crystal  case  functional  remark  result
reduced-density amorphous InGaZnO₄ (ρ = 5.24 g cm⁻³)  In atom (neighbours O at 2.10, 2.12, 2.20 and 2.33 Å; nearest metal Zn at 3.15 Å; 2.35 Å from the defect) with the most spin in its sphere at an O vacancy holding one H (charge 0; as H on metal; the missing O was bonded to 1 In, 1 Ga and 1 Zn; nearest metals Ga at 1.9 Å, Zn at 2.3 Å, In at 2.3 Å, Zn at 2.7 Å and In at 3.2 Å)  DFT (r2SCAN)  not checked against measurements; a learned potential made the glass; it may ionize in a larger cell; this method's Ga and In couplings were 30 to 70% too small in two measured radicals; the isotropic part lacks core polarization; this form is never the stable one in HSE06  isotropic hyperfine interaction with the indium-115 nucleus 6834 MHz; A_min(¹¹⁵In) (hyperfine principal value of smallest magnitude) 6750 MHz; intermediate-magnitude principal value of the ¹¹⁵In hyperfine tensor 6758 MHz; principal value of A(¹¹⁵In) with the largest magnitude 6994 MHz
dried amorphous SiO2, with strained, exposed Si and 1.4 free OH per nm²  C atom (bonded to 3 H and C) of intact adsorbed MeCHO, coverage 0.69 per nm²  PBEsol ΔSCF on r2SCAN+rVV10 geometries  not checked against measurements; one small patch, and a learned potential made the glass; the surface is metastable, as it has a lower form; at best metastable, as a reacted form is lower; less sure, as electrons probably drifted into a level that the hole pulls down  core-level C 1s binding-energy shift (relative to C bonded to 3 H and C in gaseous MeCHO) 0.45 eV